DFT results

With harmonic transition-state theory on RPBE//rev-vdW-DF2, we obtain for RuO4* dissociation to RuO3* + O* on Si/Ru(10-15) with 5.9 Si atoms/nm² (periodic surface cell of 1.35 square nanometres) (remark: the barrier may be far too high, as the top wasn't joined to the reactant; no saddle, as the path falls straight to the products; may be too fast, as any rise to the separated fragments isn't counted) a log10 k_f(200 °C) in s⁻¹ of 7.8, a log10 k_f(300 °C) in s⁻¹ of 8.7, a log10 k_f(400 °C) in s⁻¹ of 9.3 and a log10 of the reactive uptake coefficient per gas-surface collision at T = 300 °C of 0.0.